Calculated properties

At the r2SCAN meta-GGA level, bismuth at the Σ9 (114)[1-10] symmetric tilt grain boundary in bcc molybdenum (Mo substitutional site, 2.1 Å off the boundary plane, 1 solute/0.84 nm²) (remark: this method missed its lab check) shows a segregation energy relative to a substitutional site in bulk Mo (negative = favorable segregation) of -1.15 eV.